| formula | space group | case | functional | remark | result |
|---|---|---|---|---|---|
| Sc2V3Rh | R-3m | - | DFT-PBEsol | without LO-TO splitting | highest-frequency Γ mode without LO–TO splitting 307 cm^-1 |
| Zr3PtPdNiAl3 | P-62m | - | DFT-PBEsol | - | E_form -0.8 eV atom⁻¹ |
| TiCuB | R-3m | - | PET-OMat-S (machine-learned potential) | - | volume per atom 12 Å3/atom |
| Nb8Ru3Cu5 | P4mm | - | DFT-PBEsol | without LO-TO splitting | highest-frequency Γ mode without LO–TO splitting 248 cm^-1 |
| KSrSb | P4/nmm | - | DFT-r2SCAN | doubtful | directionally averaged hole effective mass (harmonic mean) 1.029 m_0 |
| TiAg6Al5 | Cmmm | - | DFT-r2SCAN | - | maximum first-shell Al–neighbour separation r_max 2.938 Å |
| W2Hf3C5 | R-3m | cell parameters taken from W2Ti3C5 | DFT-r2SCAN | - | nearest-neighbor distance averaged over all atoms 2.160 Å; mean Hf-site bond distance (CN = 6) 2.200 Å |
| Cu3Mg | Pm-3m | - | DFT-r2SCAN | doubtful | Fermi velocity averaged over the Fermi surface 10.86 10⁵ m/s |